Calculated properties

Hf5Fe4Pd in P4/mmm, tetragonal, (101)-oriented surface, 9.1 Å film by HSE → calculated energy band gap 0.00 eV
BaSrPdGa in R3m, rhombohedral, (11-20)-oriented surface, 4.4 Å film by N12-SX → calculated energy band gap 0.00 eV
ordered Ba0.8Sr0.2Te in Fmmm, orthorhombic, substitutional As on the Te site (next to 5 Ba and 1 Sr), 1 in 15 by HSE → calculated widest band gap in the vicinity of the Fermi level 1.837 eV, calculated E_LUMO − E_HOMO 0.000 eV
ordered Mg0.5Zn0.5Se0.5Te0.5 in R3m, rhombohedral, substitutional Br on the Se site, 1 in 16 by r²SCAN → unit cell dimension a 4.280 Å, c-axis length 21.06 Å, average distance from the impurity site to the 4 nearest atoms 2.814 Å, relative change in mean atomic volume 0.788 %
Mn3Fe in P6_3/mmc, hexagonal, (10-11)-oriented surface, 11.5 Å film by GGA-PBEsol → work function Φ 4.64 eV
In6P2As3Sb in P-4m2 by LDA (VWN) → calculated E_LUMO − E_HOMO 0.000 eV
Y4PdZn2Al in R-3m, rhombohedral by GGA-PBEsol → elastic constant C33 142.4 GPa, elastic constant C44 33.11 GPa, Poisson's ratio from the Hill-averaged bulk and shear moduli 0.299, polycrystalline P-wave velocity 4.514 km s⁻¹, transverse sound velocity vt of the polycrystalline aggregate 2.419 km s⁻¹, Debye temperature ΘD from the average sound velocity 288.1 K
ordered In0.25Ga0.75P in Amm2, orthorhombic, substitutional Zn on the In site, 1 in 4 by r²SCAN → unit cell dimension a 3.892 Å, lattice parameter b 7.833 Å, c-axis length 11.12 Å, average distance from the impurity site to the 4 nearest atoms 2.339 Å, relative change in mean atomic volume -1.877 %
AgAu3Sn in C2/c, (001) surface, 9.7 Å film by r²SCAN (remark: doubtful: it includes the strain energy of another functional's geometry) → surface energy 0.53 J m⁻²
LaRhSi2 in P2_1/m, monoclinic, neutral vacant La site, 32-atom cell by r²SCAN → density of states within about 0.4 eV of the Fermi energy 0.455 states/eV per atom
La2RuPt3P4 in P-4m2, tetragonal, neutral vacant La site, 30-atom cell, from the pure elements by HSE (remark: doubtful: it includes the strain energy of another functional's geometry) → E_f 4.92 eV
MoRu3 in Cmcm, orthorhombic by PET-OMAD-S (machine-learned potential) → volume 13.8 Å³ per atom